Computed values

ZnBa2P2 [Cmc21, no. 36] by HSE06 -> calculated band gap 0.66 eV
PdTeSe4 [C2/m, no. 12] by HSE06 -> calculated band gap 0.00 eV